Simulation summary

Crystal, Symmetry, System, Method, Remark, Result
RbIn₄I₅, -, "(100)-oriented film, approx. thickness: 11 Å, orientation: {310} (parent cubic basis), substitution: Tl for outermost In", mTASK, "doubtful: the run may have ended in a false, metastable or unconverged electronic or spin state", electron affinity 0.95 eV
PuOF, P4/nmm, -, LDA+U, doubtful, density of states within about 0.4 eV of the Fermi level 0.001 states/eV per atom
Ir₇Rh, "Fm3̄m, cubic", "neutral Ir-site vacancy (VIr) (next to 12 Ir), cell size N_atoms = 32", DFT-PBEsol, -, density of states within about 0.4 eV of the Fermi level 1.003 states/eV per atom
Ti₁₂AgZn₃, "P4/mmm, tetragonal", "Ga-on-Zn substitution (GaZn) (site 1 of 2), 1-in-6 replacement", DFT-PBEsol, -, substitution energy -1.04 eV
wurtzite gallium(III) nitride, "P6₃mc, hexagonal", "Co-on-Ga substitution (CoGa), 1-in-18 replacement", SevenNet-l3i5 (machine-learned potential), -, substitution energy 3.26 eV
Ni₄Ag₃In₃, "P3̄m1, trigonal", "neutral Ag-site vacancy (VAg) (11-fold site), pure-element reservoirs, 30-atom supercell", hybrid DFT (HSE06), doubtful: it includes the strain energy of another functional's geometry, formation energy 1.10 eV
double perovskite Ca₂CoTeO₆, -, -, WC, -, net magnetic moment 0.30 μB/atom
La3Ga2Ge4, C2/m, -, DFT-PBEsol, -, calculated band gap 0.00 eV
D0c Pt₃Al, -, -, rVV10, -, density of states within about 0.4 eV of the Fermi level 0.519 states/eV per atom
Y₂CuAs₂(112̄0), "P6₃/mmc, hexagonal", 6.1 Å thick, DFT (r2SCAN), -, work function 3.44 eV
ScTi₄Ir₅(110), "P4/mmm, tetragonal", 8.3 Å thick, DFT (LDA), -, calculated band gap 0.00 eV
ordered Ga₁.₅Al₀.₅NSb, "P1, triclinic", "neutral Ga-site vacancy (VGa) (site 1 of 6), pure-element reservoirs, 32-atom supercell", SCAN+rVV10, doubtful: it includes the strain energy of another functional's geometry, formation energy 0.91 eV
Hf₆PtSn, "Pm3̄, cubic", "neutral Hf-on-Pt antisite defect (HfPt), cell size N_atoms = 32", SCAN+rVV10, -, density of states within about 0.4 eV of the Fermi level 1.051 states/eV per atom
Ru₆IrAg, "P4/mmm, tetragonal", "neutral Ir-site vacancy (VIr), cell size N_atoms = 32", DFT (LDA), -, density of states within about 0.4 eV of the Fermi level 1.349 states/eV per atom
IrRhIn2, Fm-3m, -, DFT (r2SCAN), -, volume 16.6 Å³/atom
AuCu2, I41/amd, "(001) surface, 23.0 Å film", hybrid DFT (HSE06), doubtful: it includes the strain energy of another functional's geometry, surface energy 1.10 J/m2
ordered CoPTe₀.₂₅Se₀.₇₅, "Pc, monoclinic", -, DFT-PBEsol, -, volume 14.8 Å³/atom
YPdAl, Pnma, "(001) surface, 7.7 Å film", HSE03, doubtful: it includes the strain energy of another functional's geometry, surface energy 1.50 J/m2
Li₂PdI₆, "P3̄1m, trigonal", -, r2SCAN+D3(BJ), -, formation energy -0.93 eV/atom
Ag₂CuAl₂(101̄1), "R3̄m, rhombohedral", 4.9 Å thick, hybrid DFT (HSE06), doubtful: it includes the strain energy of another functional's geometry, surface energy 0.99 J/m2
LaPd₄Sn₂, "I4/mcm, tetragonal", -, hybrid DFT (HSE06), -, density of states within about 0.4 eV of the Fermi level 0.399 states/eV per atom
MgHgZn2Te3Se, Cm, -, DFT (r2SCAN), -, mean electron effective mass 0.12 m_e
SrBe₂PAs, "I4mm, tetragonal", "neutral Be-site vacancy (VBe), cell size N_atoms = 25", DD-r2SCANH, doubtful, net spin moment of the cell 0.250 μB; largest spin moment on one atom 0.037 μB
YScN₂, "P3̄m1, trigonal", "neutral Y-site vacancy (VY) (site 1 of 2), cell size N_atoms = 48", DFT-PBEsol, "doubtful: the moment doesn't fit the electron count, so bands are partly filled on this k-mesh", calculated widest gap near the Fermi level 0.207 eV; calculated gap between filled and empty levels 0.000 eV